Simulation summary

* ordered Sc0.2In0.8N in Cm, Sn atom occupying an In lattice site (Sn_In) (site 4 of 4), 1 in 12: HSE06 substitution energy 0.5 eV
* cadmium carbodiimide in R-3m, Hf atom occupying a Cd lattice site (Hf_Cd), 1 in 8: PET-OMAD-S (machine-learned potential) substitution energy -3.3 eV
* Co2AuSe4 in I41/amd, Te substituting for Se, 1 in 16: PBEsol substitution energy 0.3 eV
* Al11PdLa in C2/m, Cu atom occupying a Pd lattice site (Cu_Pd), 1 in 4: r²SCAN substitution energy 1.6 eV
* NiPt2Co in Cm, Au atom occupying a Ni lattice site (Au_Ni) (site 3 of 3), 1 in 12: BEEF-vdW (remark: doubtful: it includes the strain energy of another functional's geometry) substitution energy 0.7 eV
* NiPt3Ti4Ge4 in Amm2, As atom occupying a Ge lattice site (As_Ge) (next to 4 Pt), 1 in 8: r2SCAN+SOC substitution energy 0.6 eV
* Zn4PdBa2Ge3 in C222, Ga atom occupying a Zn lattice site (Ga_Zn) (site 1 of 3), 1 in 12: r²SCAN (remark: doubtful: it includes the strain energy of another functional's geometry) substitution energy 0.0 eV
* B11 TiAu in P4/nmm, Ge substituting for Ti, 1 in 16: r²SCAN substitution energy 1.0 eV
* chalcopyrite ZnSnAs2 in I-42d, Ge substituting for As, 1 in 16: r²SCAN substitution energy 1.2 eV
* SnGeSe3 in P-31m, Sb substituting for Sn, 1 in 6: r2SCAN+rVV10 substitution energy 0.3 eV
* gadolinium nickelate in R-3c, Sr atom occupying a Gd lattice site (Sr_Gd), 1 in 8: HSE06 (remark: doubtful: it includes the strain energy of another functional's geometry) substitution energy 3.1 eV
* Al3PdCa2 in R-3m, In atom occupying an Al lattice site (In_Al), 1 in 12: BEEF-vdW (remark: doubtful: it includes the strain energy of another functional's geometry) substitution energy 0.2 eV
* CdBaOSe in P6_3mc, Cu atom occupying a Cd lattice site (Cu_Cd), 1 in 8: SevenNet-l3i5+D3(BJ) (machine-learned potential) substitution energy 1.2 eV
* cadmium diarsenide in I4_122, Mo atom occupying a Cd lattice site (Mo_Cd), 1 in 16: PBEsol (remark: doubtful) substitution energy 2.8 eV
* Al4AgPd3Y2 in C222, Au atom occupying a Pd lattice site (Au_Pd) (4-fold site), 1 in 9: PET-MAD-S 1.6 (machine-learned potential) substitution energy 0.2 eV
* orthorhombic palladium monosilicide, In atom occupying a Pd lattice site (In_Pd), 1 in 16: OFR2 (remark: doubtful: it includes the strain energy of another functional's geometry) substitution energy 3.0 eV
* cubic Laves phase lanthanum dialuminide in Fd-3m, Sn atom occupying an Al lattice site (Sn_Al), 1 in 32: r2SCAN+SOC substitution energy -0.1 eV
* Y3VO6 in R-3, N substituting for O (site 2 of 2), 1 in 24: PBEsol substitution energy 2.9 eV
* Ge10Si5C in Pm, P atom occupying a Ge lattice site (P_Ge) (site 3 of 10), 1 in 20: r2SCAN+SOC (remark: doubtful: it includes the strain energy of another functional's geometry) substitution energy -0.1 eV
* B2 nickel monoaluminide in Pm-3m, Ru atom occupying a Ni lattice site (Ru_Ni), 1 in 16: PET-OMat-S (machine-learned potential) substitution energy 0.0 eV
* ordered PbS0.5Se0.5 in Pmmm, Cl atom occupying a Se lattice site (Cl_Se) (site 2 of 2), 1 in 6: HSE06 substitution energy 0.1 eV
* ZnIr2Hf in Fm-3m, Ga atom occupying a Zn lattice site (Ga_Zn), 1 in 8: SOGGA (remark: doubtful) substitution energy -0.2 eV
* ordered Cd0.75Zn0.25S in R3m, Hg atom occupying a Zn lattice site (Hg_Zn), 1 in 4: r2SCAN+SOC substitution energy 1.2 eV
* Zn8Ir4La in C2/m, In atom occupying a Zn lattice site (In_Zn) (next to 4 Ir and 6 Zn), 1 in 16: vdW-DF-C09 (remark: doubtful: it includes the strain energy of another functional's geometry) substitution energy 0.6 eV